Calculated properties

pristine palladium (111) substrate, Mg atom (in C5H5Mg; bonded to 5 C, and to 3 Pd of the surface) of reacted MgCp2 (split into C5H5Mg (on Pd) and C5H5 (on Pd)), adsorbed at a surface density of 0.95 × 10¹⁴ per cm²
functional: RPBE ΔSCF on r2SCAN+rVV10 geometries
remark: its lab check passed, but had no case like this; its calibration, in a metal, may not carry over; other products may be lower
core-level Mg 2p3/2 binding energy (from the Fermi level, calibrated to one measured line): 49.37 eV

clean MgO(100) surface, surface Mg atom (bonded to 5 O, and to F of the adsorbate; level with the adsorbate-free surface's top heavy atom; one of 2 alike) beside intact adsorbed BF3, adsorbed at a surface density of 0.71 × 10¹⁴ per cm²
functional: HSE06 ΔSCF on r2SCAN+rVV10 geometries
remark: its lab check passed, but had no case like this; its calibration, in a metal, may not carry over
core-level Mg 2p3/2 binding energy (from the vacuum level of the adsorbate-free surface, calibrated to one measured line): 54.01 eV